Calculated properties

formula  symmetry  case  functional  remark  result  measured
Sn$_{4}$As$_{3}$  R-3m, no. 166  $\mathrm{Si_{As}}$ center (site 1 of 2), 1 in every 12 substituted  PET-MAD-S 1.6 (machine-learned potential)  -  substitution energy 0.9 eV  -
ordered Sc$_{0.5}$In$_{0.5}$N  R-3m, no. 166  (10-10) surface plane, 5.6 Å thick film  DFT-PBEsol  -  workfunction 4.6 eV  -
BaSrTiPbO$_{6}$  Cm, no. 8  -  DFT-PBE  -  atomic volume 14 A^3/atom  -
chromium orthoniobate (CrNbO$_{4}$)  I-4m2, no. 119  (100) surface plane, 7.7 Å thick film  DFT (LDA)  doubtful: it includes the strain energy of another functional's geometry  surface formation energy 1.0 J m-2  -
ordered Hf$_{0.25}$Ti$_{0.75}$O$_{2}$  Cmmm, no. 65  neutral $\mathrm{V_{Ti}}$ center (site 2 of 2), vs. pure elements, 24 atoms/cell  MACE-MPA-0 (machine-learned potential)  -  formation enthalpy 14.3 eV  -
In$_{4}$Ga$_{2}$P$_{3}$SbAs$_{2}$  Cm, no. 8  -  DFT-r2SCAN  doubtful: it includes the strain energy of another functional's geometry  ΔE$_{mix}$ vs. Cm In$_{4}$Ga$_{2}$P$_{3}$Sb$_{3}$ and Cm In$_{4}$Ga$_{2}$P$_{3}$As$_{3}$ 12.71 meV/atom  -
211 MAX phase Ti$_{2}$AlC  -  $\mathrm{P_{C}}$ center, 1 in every 8 substituted  DFT-PBEsol  -  cell length a 3.077 Å; lattice parameter c 13.65 Å; average of the 6 shortest interatomic distances from the doping site 2.265 Å; volume change per atom 2.657 %  -
aluminium (Al)  -  (311) surface plane, 10.9 Å thick film  DFT (LDA)  doubtful: it includes the strain energy of another functional's geometry  surface formation energy 1.2 J m-2  Al (Fm-3m): mean surface energy = 1.08 J/m² (solid at melting point)
TiW$_{3}$Al$_{2}$C$_{2}$  P3m1, no. 156  $\mathrm{Mo_{W}}$ center (site 2 of 3), 1 in every 12 substituted  DFT-r2SCAN  -  density of electronic states g(E) within roughly 0.4 eV on either side of the Fermi level 0.425 states/eV per atom  -
VMnSi4  C2/m  (100) surface, 15.1 Å film  DFT-PBEsol  doubtful  surface formation energy 2.4 J m-2  -
ordered Cs$_{0.25}$Rb$_{0.75}$  Fm-3m, no. 225  -  PET-OMAD-S (machine-learned potential)  -  atomic volume 90 A^3/atom  -
Pb$_{6}$Zr$_{3}$Ti$_{3}$O$_{16}$Cl$_{2}$  Cm, no. 8  middle impurity pair  DFT-r2SCAN  -  net magnetic moment of the simulation cell (spin only) 2 μB; max. atomic spin moment m$_{s}$ 0.641 μB; pair interaction energy E$_{int}$ (negative values indicate attraction) -1.285 eV  -